DFT results

Q: What does r2SCAN+rVV10 give for Pt3Sn4Se4 [P1]?
A: The energy of exfoliation is 28.4 meV/Å² and the exfoliation energy per unit area without the van der Waals term is 10.8 meV/Å².

Task: estimate the DFT-HSE06 result for Ba4Zn4Ge19 [R3].
Answer: computed minimum vertical gap between the valence and conduction bands 0.62 eV and computed band gap in the presence of spin-orbit coupling 0.53 eV